DFT results

| Formula | System | Method | Remark | Result |
|---|---|---|---|---|
| F2 adsorbed on bare GaAs(110) | coverage 0.74 per nm², reacted: split into F (on As) and F (on Ga), 1 F-F bond opened | r²SCAN+rVV10 | - | shortest bond length between an F atom of the adsorbate and an Ga atom of the surface 1.77 angstrom; shortest bond length between an F atom of the adsorbate and an As atom of the surface 1.77 angstrom |
| BF3 adsorbed on bare GaN(10-10) | coverage 1.01 per nm², intact | r²SCAN+rVV10 | partly dissociated, with a bond stretched by over 18% | shortest bond length between an F atom of the adsorbate and an Ga atom of the surface 1.97 angstrom; shortest bond length between an B atom of the adsorbate and an N atom of the surface 1.55 angstrom; largest B-F bond length change, adsorbed minus free molecule 0.254 angstrom |